Calculated properties

KSmTe2 (R-3m), carriers: both
functional: PBEsol, with HSE06's band energies
p-type Seebeck coefficient magnitude predicted by that model for 10¹⁸ carriers/cm³: 470 μV K⁻¹
hole density-of-states effective mass (HSE06 bands): 0.97 m_0
ambipolar mobility: 45 cm²/Vs